formula & system & theory & ¹⁴N NQCC [MHz] & net unpaired spin inside the atomic Voronoi polyhedron [electrons] \\
\hline
wurtzite aluminium nitride & substitutional osmium impurity at the aluminum site (OsAl), charge -2, spin 3/2, about C3v symmetry, nucleus: N with 3 Al at 1.82 Å and 1 Os at 2.10 Å, 2.1 Å from the atom with the most spin & r²SCAN on HSE06 geometries & 1.80 & 0.102 \\